{"formula": "Pb2SO5", "sg": "C2/m, No. 12", "case": "(001)-plane biaxial strain: +2%", "xc": "SCAN", "E_strain [meV atom⁻¹]": 3.277, "direction-averaged in-plane stress σip (positive for tension) [GPa]": 1.879}
{"formula": "HfSeTe", "sg": "P2/m, No. 10", "case": "+2.4% uniaxial deformation along [100], cell otherwise fixed", "xc": "vdW-DF-cx", "E_strain [meV atom⁻¹]": 2.184, "tension-positive uniaxial stress [GPa]": 0.896}
{"formula": "19H-SiC", "case": "(10-10)-plane biaxial strain: -0.5%", "xc": "SevenNet-0 (machine-learned potential)", "E_strain [meV atom⁻¹]": 0.692, "direction-averaged in-plane stress σip (positive for tension) [GPa]": -2.131}
{"formula": "Hf2NbTiO8", "sg": "P-42m, No. 111", "case": "uniaxial strain ∥ [001]: -1.6%", "xc": "MACE-MPA-0 (machine-learned potential)", "E_strain [meV atom⁻¹]": 3.236, "tension-positive uniaxial stress [GPa]": -5.975}
{"formula": "orthorhombic BaI2", "sg": "Pnma, No. 62", "case": "(001)-plane biaxial strain: +1.5%", "xc": "DFT (PBE)", "E_strain [meV atom⁻¹]": 1.623, "direction-averaged in-plane stress σip (positive for tension) [GPa]": 0.401}
{"formula": "CaIn", "sg": "Pm-3m, No. 221", "case": "uniaxial strain ∥ [111]: -1%", "xc": "PET-MAD-S 1.6 (machine-learned potential)", "E_strain [meV atom⁻¹]": 0.761, "tension-positive uniaxial stress [GPa]": -0.897}
{"formula": "ordered InSe0.5S0.5", "sg": "Pm, No. 6", "case": "uniaxial strain ∥ [100]: -3%", "xc": "PBE+D3(BJ)", "E_strain [meV atom⁻¹]": 4.544, "tension-positive uniaxial stress [GPa]": -1.708}
{"formula": "α-Sn", "sg": "Fd-3m, No. 227", "case": "uniaxial strain ∥ [111]: -1.5%", "xc": "GFN1-xTB (tight binding)", "E_strain [meV atom⁻¹]": 1.774, "tension-positive uniaxial stress [GPa]": -1.076}
{"formula": "ordered AlSe0.5S0.5", "sg": "P-6m2, No. 187", "case": "-2.25% equibiaxial strain in (0001), other strain components zero", "xc": "PBE+D3(BJ)", "E_strain [meV atom⁻¹]": 9.772, "direction-averaged in-plane stress σip (positive for tension) [GPa]": -3.146}
{"formula": "InGaAl2N4", "sg": "P3m1, No. 156", "case": "(11-20)-plane biaxial strain: +1%", "xc": "SevenNet-0 (machine-learned potential)", "E_strain [meV atom⁻¹]": 2.492, "direction-averaged in-plane stress σip (positive for tension) [GPa]": 3.256}
{"formula": "Zn2SeS", "sg": "P3m1", "case": "+2% uniaxial strain along [11-20], other dimensions held", "xc": "DFT (PBEsol)", "E_strain [meV atom⁻¹]": 2.868, "tension-positive uniaxial stress [GPa]": 2.180}
{"formula": "RuIr", "sg": "P-6m2, No. 187", "case": "(0001)-plane biaxial strain: -1%", "xc": "PET-OMat-S (machine-learned potential)", "E_strain [meV atom⁻¹]": 5.604, "direction-averaged in-plane stress σip (positive for tension) [GPa]": -6.332}
{"formula": "HfZr2NbO8", "sg": "P-4m2", "case": "-2% biaxial strain in the (110) plane", "xc": "DFT (PBEsol)", "E_strain [meV atom⁻¹]": 12.55, "direction-averaged in-plane stress σip (positive for tension) [GPa]": -9.403}
{"formula": "BaCaLuAsO6", "sg": "P42/mmc", "case": "+2% biaxial strain in the (001) plane, other dimensions held", "xc": "PET-OMat-S (machine-learned potential)", "E_strain [meV atom⁻¹]": 11.00, "direction-averaged in-plane stress σip (positive for tension) [GPa]": 6.374}
{"formula": "macedonite (PbTiO3)", "case": "(110)-plane biaxial strain: -1%", "xc": "PET-OMat-S (machine-learned potential)", "remark": "doubtful: it relaxed to a cell whose proportions differ from the given one's by over 8%", "E_strain [meV atom⁻¹]": 1.383, "direction-averaged in-plane stress σip (positive for tension) [GPa]": -1.615}
{"formula": "ordered TaAs0.5P0.5", "sg": "Imm2, No. 44", "case": "uniaxial strain ∥ [100]: +2.25%", "xc": "DFT (PBE)", "E_strain [meV atom⁻¹]": 5.921, "tension-positive uniaxial stress [GPa]": 5.093}
{"formula": "PtCoO2 delafossite", "case": "uniaxial strain ∥ [11-20]: -4.5%", "xc": "DFT (r2SCAN)", "remark": "doubtful", "E_strain [meV atom⁻¹]": 21.95}
{"formula": "Ti2W2Cu", "sg": "Cm, No. 8", "case": "uniaxial strain ∥ [010]: +1%", "xc": "EAM (force field)", "remark": "doubtful: it relaxed to a cell whose proportions differ from the given one's by over 8%", "E_strain [meV atom⁻¹]": 0.851, "tension-positive uniaxial stress [GPa]": 1.732}
{"formula": "Nb", "sg": "Im-3m, No. 229", "case": "(001)-plane biaxial strain: -1.5%", "xc": "GFN1-xTB (tight binding)", "E_strain [meV atom⁻¹]": 3.309, "direction-averaged in-plane stress σip (positive for tension) [GPa]": -2.006}
{"formula": "CaF2", "sg": "P42/mnm, No. 136", "case": "(001)-plane biaxial strain: +2.4%", "xc": "DFT (PBE)", "E_strain [meV atom⁻¹]": 5.634, "direction-averaged in-plane stress σip (positive for tension) [GPa]": 2.297}
{"formula": "Sn5SbAs6", "sg": "Cm", "case": "+1% biaxial strain in the (100) plane", "xc": "vdW-DF-cx", "remark": "doubtful: it includes the strain energy of another functional's geometry", "E_strain [meV atom⁻¹]": 4.887}
{"formula": "Hg2ZnTe3", "sg": "Imm2, No. 44", "case": "(010)-plane biaxial strain: +0.75%", "xc": "Stillinger-Weber (force field)", "E_strain [meV atom⁻¹]": 0.781, "direction-averaged in-plane stress σip (positive for tension) [GPa]": 0.523}
{"formula": "cubic perovskite CsPbBr3", "case": "shear strain of +1.8% between the [001] and [110] directions", "xc": "DFT (PBE)", "E_strain [meV atom⁻¹]": 0.154, "shearing stress [GPa]": 0.077}
{"formula": "Co5Ag2Cu", "sg": "P3m1", "case": "-1.5% biaxial strain in the (0001) plane", "xc": "MACE-MPA-0 (machine-learned potential)", "E_strain [meV atom⁻¹]": 6.554, "direction-averaged in-plane stress σip (positive for tension) [GPa]": -5.578}
{"formula": "ordered In0.75Al0.25P", "sg": "Cm, No. 8", "case": "-2.4% uniaxial deformation along [001], cell otherwise fixed", "xc": "vdW-DF-cx", "E_strain [meV atom⁻¹]": 5.410, "tension-positive uniaxial stress [GPa]": -2.964}
{"formula": "ordered Si0.5Ge0.5", "sg": "Pmma, No. 51", "case": "(001)-plane biaxial strain: -1%", "xc": "Tersoff (force field)", "E_strain [meV atom⁻¹]": 2.033, "direction-averaged in-plane stress σip (positive for tension) [GPa]": -1.543}
{"formula": "HfTiSi2", "sg": "P21/m", "case": "-1% uniaxial strain along [010]", "xc": "PET-OMat-S (machine-learned potential)", "E_strain [meV atom⁻¹]": 0.839, "tension-positive uniaxial stress [GPa]": -1.729}
{"formula": "TiBiFe2O6", "sg": "R3, No. 146", "case": "uniaxial strain ∥ [0001]: -1.6%", "xc": "MACE-MPA-0 (machine-learned potential)", "E_strain [meV atom⁻¹]": 1.059, "tension-positive uniaxial stress [GPa]": -1.735}
{"formula": "Fe2Ni5", "sg": "C2/m, No. 12", "case": "+4.5% equibiaxial strain in (001), other strain components zero", "xc": "MEAM (force field)", "E_strain [meV atom⁻¹]": 50.62, "direction-averaged in-plane stress σip (positive for tension) [GPa]": 14.17}
{"formula": "AlGa3O6", "sg": "Cm", "case": "+0.75% biaxial strain in the (001) plane", "xc": "DFT (PBEsol)", "E_strain [meV atom⁻¹]": 1.050, "direction-averaged in-plane stress σip (positive for tension) [GPa]": 2.504}
{"formula": "SnGe3", "sg": "R3m", "case": "+1% biaxial strain in the (11-20) plane", "xc": "PET-MAD-S 1.6 (machine-learned potential)", "E_strain [meV atom⁻¹]": 1.794, "direction-averaged in-plane stress σip (positive for tension) [GPa]": 1.059}
{"formula": "alpha-quartz SiO2", "sg": "P3121, No. 152", "case": "(11-20)-plane biaxial strain: +3%", "xc": "DFT (PBE)", "E_strain [meV atom⁻¹]": 6.834, "direction-averaged in-plane stress σip (positive for tension) [GPa]": 3.192}